Simulation summary

At the r2SCAN level, Hf<sub>2</sub>ZrCo (#62) shows a volume of 19.6 Å³/atom.
At the r2SCAN level, CaPd<sub>2</sub>Al<sub>9</sub> (#141) shows a volume of 17.1 Å³/atom.